Simulation summary

## reaction Ru(Me-amd)2* + H* → Ru(Me-amd)* + HMe-amd* on Ru/Si-terminated CsCl-type RuSi(110), HMe-amd: N,N'-dimethylacetamidine, Me-amd: N,N'-dimethylacetamidinate
RPBE//rev-vdW-DF2 results
remark: this method puts whole depositions too far uphill
reaction energy for separately adsorbed reactants and products: 0.02 eV

## CaZn5 (P6/mmm), r2SCAN structure
LAK results
ρλ along the a axis at constant λ: 12.6 ×10⁻¹⁶ Ω m²
product of bulk resistivity and electron mean free path for current along c, with constant mean free path: 11.4 ×10⁻¹⁶ Ω m²
ρλ product (constant mean free path, from the direction-averaged conductivity): 12.1 ×10⁻¹⁶ Ω m²

## amorphous InGaZnO$_{4}$, O atom (bonded to 1 In and 2 Ga at 1.83 to 2.26 Å), sample 1, generated by quenching, no defect introduced
HSE06 on r2SCAN geometries results
remark: such values missed their lab check; a learned potential made the glass
¹⁷O quadrupolar coupling constant C_Q: 5.57 MHz

## SiH$_{3}$Cl surface species on C54-TiSi$_{2}$(131) with Si and Ti in the outermost layer (axis lengths a < b < c)
r2SCAN+rVV10//rev-vdW-DF2 results
remark: the same calculation in rev-vdW-DF2 missed its lab check on binding energies; some starts fell apart, so it may be short-lived
harmonic Gibbs free energy of adsorption at 10 Pa and 200 °C: -0.41 eV
harmonic Gibbs free energy of adsorption at 10 Pa and 300 °C: -0.17 eV
harmonic Gibbs free energy of adsorption at 10 Pa and 400 °C: 0.08 eV

## Al$_{0.75}$Sc$_{0.25}$N (wurtzite), B content 8.33% of cation sites, 0 GPa, Al$_{32}$Sc$_{12}$B$_{4}$N$_{48}$ quasirandom supercell, single configuration
LDA results
basal-plane static dielectric constant at fixed strain: 10.25
static dielectric constant along c at fixed strain: 12.81

## gaseous FeF(CO), name: carbonylfluoroiron
CCSD(T)//ωB97X-D3(BJ) results
remark: not checked against measurements; not a one-electron transition, so may not be a spectrum's first strong band
vertical ionization potential: 8.72 eV

## amorphous SrTiO3, reaction Sr-O + H2O → Sr-OH + H-O of one molecule with one Sr-O bond, at one 2.63 Å bond picked for a low transition state, with the attacked Sr bonded to 7 O, and the leaving O to 1 Ti and 3 Sr at angles of 90°, 118° and 145° to the bond
r2SCAN+rVV10 results
remark: a learned potential made the glass; other bonds change too; the attacked bond doesn't fully break
ΔE$_{ZPE}$ at the TS (vs. free gas + empty glass): 0.00 eV
ΔZPE of reaction (vs. free molecule + bare glass): 0.08 eV

## clean Cu(111), reaction C4H4N* + H2O → pyrrole + OH* at a full inhibitor layer of pyrrole (bound by pyrrole → C4H4N* + ½ H2; 4.0 per nm²), slab cell with a surface area of 1.48 nm²
RPBE//r2SCAN+rVV10 results
remark: r2SCAN+rVV10 missed its lab check on layers' densities and losses
E$_{TS}$ relative to the separated reactants: 0.38 eV
ΔE, separated reactants → adsorbed products: 0.27 eV
annealed-surface reaction energy, separated reactants to separated products: -0.56 eV

## gas-phase ion-pair dissociation e⁻ + TeCl$_{2}$ → TeCl⁺ + Cl⁻ + e⁻
ωB97M-V//ωB97X-D3(BJ) results
remark: not checked against measurements
thermodynamic energy threshold E$_{thr}$ at 0 K: 7.81 eV

## amorphous HfO$_{2}$ with 6.7×10¹⁴ OH/cm², reaction O-H* + Hf(NMe2)4 → O-Hf(NMe2)3* + HNMe2 (Hf(NMe2)4 = tetrakis(dimethylamido)hafnium) at a full inhibitor layer of chlorotrimethylsilane (bound by SiMe3Cl + H* → SiC3H9* + HCl; 2.5 per nm²), less one molecule per cell,, 1.19 nm² surface unit cell, gas-phase pressure of 10 Pa
transition-state theory on ωB97M-V//r2SCAN+rVV10 results
remark: not checked against measurements; from a constrained structure, not a true saddle; one patch of a glass that a learned potential made; with estimated vibrations
log10 of the forward rate constant from the adsorbed state (s⁻¹) at 250 °C: 11.7
base-10 logarithm of the reverse rate coefficient in s⁻¹ at 250 °C: 9.6
log10 γ (γ = reaction probability per collision) at 250 °C: 0.0

## CoSi$_{2}$ (cobalt disilicide) (Fm$\bar{3}$m, no. 225), CaF2-type, hydrostatic tension
RPBE results
hydrostatic stress σ$_{h}$ (tension positive) at 0.8% average linear strain: 3.89 GPa
hydrostatic stress σ$_{h}$ (tension positive) at 2% average linear strain: 8.89 GPa
hydrostatic stress σ$_{h}$ (tension positive) at 4% average linear strain: 14.9 GPa
hydrostatic stress σ$_{h}$ (tension positive) at 6% average linear strain: 18.7 GPa
hydrostatic stress σ$_{h}$ (tension positive) at 8% average linear strain: 21.4 GPa
hydrostatic stress σ$_{h}$ (tension positive) at 10% average linear strain: 23.3 GPa

## bare GaN(11$\bar{2}$0), reaction Mg(C5H5)2(g) → MgC5H5* + C5H5* (dissociative adsorption; MgC5H5 goes to the Ga atom and C5H5 to the N atom) at two bonded surface atoms (bare Ga and bare N), lateral cell area of 1.14 nm²
r2SCAN+rVV10 results
remark: one fragment hasn't reached its own site
ΔZPE of reaction (separated reactants → product): 0.04 eV